First-principles data

Al(acac)(CH3)2 adsorbed on Al-terminated Ni2Al3(10-11), acac: acetylacetonate / detailed balance with unit sticking on optB88-vdW//rev-vdW-DF2 (remark: the same calculation in rev-vdW-DF2 missed its lab check on binding energies) / log10 k_des (s⁻¹) at 200 °C -9.8 / log10 k_des (s⁻¹) at 300 °C -4.5 / log10 k_des (s⁻¹) at 400 °C -0.9
HCN* on Al-terminated D0₂₃ (tI16) ZrAl3(110) / detailed balance with unit sticking on rev-vdW-DF2 (remark: this method missed its lab check on binding energies) / log10 k_des (s⁻¹) at 200 °C -2.6 / log10 k_des (s⁻¹) at 300 °C 0.8 / log10 k_des (s⁻¹) at 400 °C 3.2
Al(acac)(CH3)2(ads) on Pt(111), acac: acetylacetonate / detailed balance with unit sticking on rev-vdW-DF2 (remark: this method missed its lab check on binding energies; a bond is so stretched that an adsorbate may be little more than its pieces; some starts fell apart, so it may be short-lived) / log10 k_des (s⁻¹) at 200 °C 1.9 / log10 k_des (s⁻¹) at 300 °C 5.1 / log10 k_des (s⁻¹) at 400 °C 7.2
Al(Me-amd)Cl2 on the Al/Ru-terminated RuAl(110) surface, Me-amd: N,N'-dimethylacetamidinate / detailed balance with unit sticking on rev-vdW-DF2 (remark: this method missed its lab check on binding energies) / log10 k_des (s⁻¹) at 200 °C -3.0 / log10 k_des (s⁻¹) at 300 °C 0.9 / log10 k_des (s⁻¹) at 400 °C 3.7
AlCl2I adsorbed on Al/Cu-terminated η2-CuAl(001) (axes b < c < a) / detailed balance with unit sticking on rev-vdW-DF2 (remark: this method missed its lab check on binding energies) / log10 k_des (s⁻¹) at 200 °C -6.2 / log10 k_des (s⁻¹) at 300 °C -2.2 / log10 k_des (s⁻¹) at 400 °C 0.7
Al(CH2CHCH2)I2 adsorbed on Al-terminated NiAl(100) / detailed balance with unit sticking on rev-vdW-DF2 (remark: this method missed its lab check on binding energies) / log10 k_des (s⁻¹) at 200 °C -20.2 / log10 k_des (s⁻¹) at 300 °C -13.3 / log10 k_des (s⁻¹) at 400 °C -8.4
SiF3CH3 adsorbed on Si-terminated HfSi(210) (axes b < c < a) / detailed balance with unit sticking on optB88-vdW//rev-vdW-DF2 (remark: the same calculation in rev-vdW-DF2 missed its lab check on binding energies) / log10 k_des (s⁻¹) at 200 °C 9.6 / log10 k_des (s⁻¹) at 300 °C 10.6 / log10 k_des (s⁻¹) at 400 °C 11.3
C2H6 adsorbed on the Rh (100) facet / detailed balance with unit sticking on rev-vdW-DF2 (remark: this method missed its lab check on binding energies) / log10 k_des (s⁻¹) at 200 °C 11.1 / log10 k_des (s⁻¹) at 300 °C 11.5 / log10 k_des (s⁻¹) at 400 °C 11.8
SiCl3F adsorbed at the Si-terminated ZrSi2(021) surface, indexed with c < a < b / detailed balance with unit sticking on rev-vdW-DF2 (remark: this method missed its lab check on binding energies) / log10 k_des (s⁻¹) at 200 °C 12.9 / log10 k_des (s⁻¹) at 300 °C 13.4 / log10 k_des (s⁻¹) at 400 °C 13.7
Ir(cod)Cp adsorbed on Ir(100), cod: 1,5-cyclooctadiene / detailed balance with unit sticking on r2SCAN+rVV10//rev-vdW-DF2 (remark: the same calculation in rev-vdW-DF2 missed its lab check on binding energies) / log10 k_des (s⁻¹) at 200 °C -5.7 / log10 k_des (s⁻¹) at 300 °C -1.7 / log10 k_des (s⁻¹) at 400 °C 1.1
Al(CH3)Cl2 adsorbed on Al/Cu-terminated θ-CuAl2(101) / detailed balance with unit sticking on rev-vdW-DF2 (remark: this method missed its lab check on binding energies) / log10 k_des (s⁻¹) at 200 °C 2.6 / log10 k_des (s⁻¹) at 300 °C 5.0 / log10 k_des (s⁻¹) at 400 °C 6.7
Si2H6 adsorbate on the Si/Ti-terminated Ti5Si3(0001) facet / detailed balance with unit sticking on rev-vdW-DF2 (remark: this method missed its lab check on binding energies; the program warned about an electronic state) / log10 k_des (s⁻¹) at 200 °C -10.0 / log10 k_des (s⁻¹) at 300 °C -5.3 / log10 k_des (s⁻¹) at 400 °C -2.1
Hf(N(CH3)2)3Cp adsorbed on Hf/N-terminated HfN(100) / detailed balance with unit sticking on rev-vdW-DF2 (remark: this method missed its lab check on binding energies; some starts fell apart, so it may be short-lived) / log10 k_des (s⁻¹) at 200 °C -1.4 / log10 k_des (s⁻¹) at 300 °C 2.7 / log10 k_des (s⁻¹) at 400 °C 5.6
MoOBr adsorbed on Si-terminated Mo5Si3(110) / detailed balance with unit sticking on optB88-vdW//rev-vdW-DF2 (remark: the same calculation in rev-vdW-DF2 missed its lab check on binding energies) / log10 k_des (s⁻¹) at 200 °C -33.4 / log10 k_des (s⁻¹) at 300 °C -24.3 / log10 k_des (s⁻¹) at 400 °C -17.9